Simulation summary

| crystal | system | method | remark | result |
|---|---|---|---|---|
| gaseous nPrNH2 | name: propylamine | B2GP-PLYP-D3(BJ)//ωB97X-D3(BJ) | - | first vertical ionization energy 9.32 eV; AIE 8.61 eV |
| gaseous BiMe3 | name: trimethylbismuth | ωB97M-V//ωB97X-D3(BJ) | not checked against measurements | first vertical ionization energy 8.36 eV |
| gaseous Hf(GeH3)Cl3 | name: trichloro(germyl)hafnium | PBE0-D3(BJ)//ωB97X-D3(BJ) | not checked against measurements | first vertical ionization energy 9.60 eV; AIE 8.85 eV; EA_v 1.02 eV; electron affinity (adiabatic) 1.37 eV; vertical detachment energy of the anion 2.11 eV |
| gaseous Ir(Me-amd)(cod) | name: (1,5-cyclooctadiene)(N,N'-dimethylacetamidinato)iridium | PBE0-D3(BJ)//ωB97X-D3(BJ) | not checked against measurements | first vertical ionization energy 6.54 eV; AIE 6.29 eV |